DFT results

## tetragonal Cu4HfTe4 (space group I-42m), (112) facet
r2SCAN+rVV10 results
surface energy: 0.63 J/m2

## rhombohedral LiHoS2 (space group R-3m)
r2SCAN+rVV10 results
formation energy: -2.15 eV/atom